A P-on-Se substitution (next to 2 Hf and 1 V) in Hf2Se10V2Zr [C2/m] (10% P) was studied in HSE06+D3(BJ), where its density of states within about 0.4 eV of the Fermi level equals 0.205 states/eV per atom, its spin polarisation near the Fermi level equals 24.09 %, its net spin moment of the cell equals 1.895 μB and its largest spin moment on one atom equals 1.778 μB. Hf substituting for Ca in Ca2YCu4Ge4 [C2/m] (1 in 6) was studied in SOGGA11, where its density of states within about 0.4 eV of the Fermi level equals 0.349 states/eV per atom. Within DFT-r2SCAN, a N-on-O substitution (site 1 of 2) in CoO6Sc2Sn [R3] (1 in 24) (remark: doubtful: two programs disagree under PBEsol) is found to have a net spin moment of the cell of 13 μB. Within vdW-DF-cx, an As-on-Se substitution in NbS7SeSn3 [P3m1] (1 in 4) is found to have a density of states within about 0.4 eV of the Fermi level of 0.193 states/eV per atom. Within DFT-PBEsol, Co2Hf3Si4 [C2/m] is found to have a formation energy of -0.8 eV/atom. A (110) slab of Ca2LaRh [Cmcm] (11.2 Å film) was studied in DFT-PBEsol, where its density of states within about 0.2 eV of the Fermi level equals 0.852 states/eV per atom. A Ni-on-Mg substitution in zinc-blende magnesium selenide [F-43m] (1 in 27) was studied in rev-vdW-DF2 (remark: doubtful: it includes the strain energy of another functional's geometry), where its substitution energy equals 3.4 eV. Within DFT-PBEsol, a Li-on-Ag substitution in AgCaGaMg [F-43m] (1 in 8) is found to have a density of states within about 0.4 eV of the Fermi level of 0.447 states/eV per atom. A (010)-oriented film of CdMgTe5Zn3 (about 9 Å thick (on the ordered crystal's own axes)) was studied in DFT-HSE06, where its ionization energy equals 5.9 eV. Within DFT-PBEsol, a neutral Ga-on-As antisite defect (site 2 of 2) in As2GaIn6P5 [Cm] (42-atom cell) is found to have a calculated gap between filled and empty levels of 0.000 eV. Within DFT (LDA), a neutral Ga vacancy (site 1 of 6) in ordered GaTe0.5S0.5 [Cm] (36-atom cell, from the pure elements) (remark: doubtful: it includes the strain energy of another functional's geometry) is found to have a formation energy of 2.7 eV. A neutral Ta-on-Ru antisite defect in IrMgRuTa [F-43m] (32-atom cell) was studied in DFT-PBEsol (remark: doubtful: the moment doesn't fit the electron count, so bands are partly filled on this k-mesh), where its net spin moment of the cell equals 1.445 μB and its largest spin moment on one atom equals 0.593 μB.